DFT-PBEsol predicts that diffusive transport of scandium in the bulk of ruthenium (remark: the same calculation in r2SCAN missed its lab check) has an energy penalty for substitutional occupancy by Sc relative to its most stable state there of 0.00 eV and an energy of substitutional Sc paired with an Ru-site vacancy, relative to the lowest-energy Sc state there of 2.68 eV.